Calculated properties

compound & symmetry & case & functional & remark & result \\
\hline
electron-impact ion-pair formation from gas-phase MoOFCl giving MoOF⁺ and Cl⁻ & - & - & CCSD(T)//ωB97X-D3(BJ) & not checked against measurements; some of this molecule's thresholds have a large triples correction & 0 K thermochemical threshold energy 9.30 eV \\
native oxide of molybdenum, modeled as amorphous MoO$_3$ with 4.1 OH per nm² & - & reaction C3H9Si* + H2O → C3H10OSi + H* at a full inhibitor layer of (dimethylamino)trimethylsilane (bound by SiMe3(NMe2) + H* → SiC3H9* + C2H7N; 2.7 per nm²), lateral cell area: 1.46 nm² & r²SCAN+rVV10 & this method missed its lab check on layers' densities and losses; one patch of a glass that a learned potential made & ΔE$_{rxn}$ (separated reactants → adsorbed products) -0.35 eV; energy of the separated products relative to the separated reactants 0.40 eV; gaseous product desorption energy 0.75 eV \\
amorphous InGaZnO4 & - & In atom (bonded to 5 O; 3.82 Å from the defect) at interstitial H (charge +1; as a hydroxyl; nearest metals Zn at 2.3 Å, Zn at 2.3 Å, Zn at 2.5 Å, In at 2.6 Å and Ga at 2.9 Å) & HSE06 on r²SCAN geometries & such values missed their lab check, which had only other elements; a learned potential made the glass & ¹¹⁵In quadrupolar coupling constant C_Q -198 MHz \\
NiSi & Pnma & off-center N on Si's site & r²SCAN & not checked against measurements & formation energy relative to the most stable N site in the extreme Ni-rich limit, where a native defect has zero formation energy 0.10 eV; formation energy relative to the most stable N site in the extreme Si-rich limit, where a native defect has zero formation energy 4.02 eV; E$_f$ − E$_f$,min for N sites at mid-range chemical potentials 1.91 eV \\
phosphorus-doped oxide (PSG) with 1 P per 8 Si (Si$_{32}$P$_4$O$_{74}$ cell) & - & one H2 molecule, lowest-energy solute site in one amorphous cell, centred 2.97 Å from the nearest atom of the solute-free host, minimum solute–host separation r(H–O) = 2.61 Å & r²SCAN+rVV10 & not checked against measurements; the glass is a bond-switching model & incorporation energy relative to the isolated gas species (negative if bound) -0.13 eV; zero-point correction to the dissolution energy 0.07 eV \\
Al on a Sc site at the Σ3 (112)[1$\bar{1}$0] symmetric tilt grain boundary of L1_2-ordered Al$_3$Sc & - & one antisite per 1.64 nm² of boundary area & RPBE & not checked against measurements & segregation energy at the most stable site, relative to a substitutional site in bulk Al$_3$Sc (negative = favorable segregation) -1.47 eV \\
gas-phase reaction Cu(nacnac)(thf) → Cu(nacnac) + THF & - & nacnac: N,N'-dimethyl-2,4-pentanediiminato, thf: tetrahydrofuran & PBE0-D3(BJ) & - & Cu-O bond length to the leaving ligand in the reactant 2.113 Å; Σ(Wiberg-Mayer bond orders) to the leaving ligand 0.14; k$_{rel}$ (relaxed force constant) of the bond undergoing dissociation 45 N/m; Bader charge of the leaving ligand in the reactant 0.03 e; vertical bond dissociation energy, electronic energy only 60 kJ mol⁻¹ \\
clean p(2×2)-reconstructed Si(100) surface with asymmetric dimers & - & band of the antisymmetric C-H stretch of CH3 bonded to C (mixed with the antisymmetric C-H stretch of CH3 bonded to N; 8 modes per cell) at the reacting site after the step Hf(NEtMe)4 → Hf(NEtMe)3* + NEtMe*, lateral cell size 1.2 nm² & rev-vdW-DF2 & the product may have lower forms & intensity-weighted harmonic frequency ΣI_iω_i/ΣI_i 2996 cm^-1 \\
BN & F-43m & vacancy on N's site, charge +3 & PBEsol & a lower structure may have been missed; this charge state may not be the stable one & distance of the 4 nearest-neighbour B atoms from the vacant lattice site 1.91 Å \\
cubic SiC (3C, F-43m) doped with 4.5×10²⁰ cm⁻³ Sn (0.926% of the Si sites) & - & periodic dopants in charge state q = 0, undoped lattice parameters from r2SCAN, w/o SOC & r²SCAN & not checked against measurements & energy shift of the top of the valence band on doping, with the cores of the host atoms lined up 0.004 eV; spectral weight retained by the valence band edge 98 %; tin character of the valence band edge 0.9 %; shift of the conduction band minimum on doping, referenced to the host atomic cores 0.005 eV; conduction-band-edge spectral weight after doping 99 %; Sn share of the CB edge 1.3 % \\
zinc blende gallium(III) arsenide & F$\bar{4}$3m, no. 216 & $\mathrm{Ir_{Ga}}$ center & HSE06 & spin-orbit coupling matters here, and is left out; less sure for a partly filled d or f shell; a charge may not be stable & (+1/+2) level relative to the valence band maximum 0.03 eV; (+1/+2) level's depth below the conduction band minimum 1.33 eV \\
4H-silicon carbide & P6$_3$mc, no. 186 & $\mathrm{H_{i}}$-$\mathrm{O_{C}}$ complex, 4H polytype, charge -1, C1 symmetry, local vibrational mode: the 3rd highest of 4, a bend or wag of H across its bonds to Si and Si & RPBE at r²SCAN's lattice & - & harmonic frequency ω 1199 cm^-1 \\